| crystal | space group | system | method | remark | result |
|---|---|---|---|---|---|
| (001)-oriented TbBi2O4Br surface | P4/mmm | half a plane of Br termination above Bi | r2SCAN | 4f levels left out | position of filled surface states above the valence band edge 0.11 eV; half the trace of the surface stress tensor (tensile positive) 0.3 N/m |
| (011)-oriented MnGe2F6 surface | P21/c | half a plane of F termination above Ge, half a plane of F and GeF | r2SCAN+U | - | position of filled surface states above the valence band edge 0.20 eV; half the trace of the surface stress tensor (tensile positive) 0.1 N/m |
| (001)-oriented anti-K2NiF4-type Ba4As2O surface | - | Ba termination above As | r2SCAN+rVV10 | - | position of filled surface states above the valence band edge 0.43 eV; half the trace of the surface stress tensor (tensile positive) 1.3 N/m |
| (010)-oriented zinc ultraphosphate surface | P-1 | O termination above O, 2 O, P, PO, P and O | r2SCAN | - | position of filled surface states above the valence band edge 0.89 eV; unoccupied surface-state position below the conduction band edge 1.52 eV; half the trace of the surface stress tensor (tensile positive) 0.5 N/m |
| MgZnO2 | Pna21 | (100) surface, ending in MgZnO2 over MgZnO2 | r2SCAN | - | position of filled surface states above the valence band edge 0.43 eV; half the trace of the surface stress tensor (tensile positive) -1.3 N/m |
| (100)-oriented Ba3In2(PO4)4 surface | P21/c | O (out of PO) termination above O, P (out of PO) and O | r2SCAN | - | position of filled surface states above the valence band edge 1.39 eV; unoccupied surface-state position below the conduction band edge 0.35 eV; half the trace of the surface stress tensor (tensile positive) 0.5 N/m |
| (01-12)-oriented MnGe(BO3)2 surface | R-3 | B termination above O | r2SCAN+U | - | position of filled surface states above the valence band edge 0.37 eV; unoccupied surface-state position below the conduction band edge 0.38 eV; half the trace of the surface stress tensor (tensile positive) 1.7 N/m |
| (101)-oriented K2MgCl4 surface | I4/mmm | half a plane of Cl termination above K | r2SCAN+rVV10 | - | position of filled surface states above the valence band edge 0.12 eV; unoccupied surface-state position below the conduction band edge 0.10 eV; half the trace of the surface stress tensor (tensile positive) 0.0 N/m |